First-principles data

1. amorphous SiO₂ surface bearing 4.1 OH groups per nm², reaction [C5H13O2Si]* + Ru(dmbd)(CO)3 → [C5H13O2Si]Ru(dmbd)(CO)2* + CO (Ru(dmbd)(CO)3 = tricarbonyl(2,3-dimethylbutadiene)ruthenium) at a full inhibitor layer of trimethoxy(propyl)silane (bound by Si(nPr)(OMe)3 + H* → SiC5H13O2* + CH4O; 2.8 per nm²), 1.45 nm² periodic slab, gas held at 10 Pa: transition-state theory on optB88-vdW//r²SCAN+rVV10 (remark: not checked against measurements; one patch of a glass that a learned potential made; the slab has a lower form; with estimated vibrations) log10 of the site-normalised net rate (s⁻¹) at 150 °C, parallel reactions not considered -18.2, log10 of the site-normalised net rate (s⁻¹) at 250 °C, parallel reactions not considered -15.4, log10 of the site-normalised net rate (s⁻¹) at 350 °C, parallel reactions not considered -13.5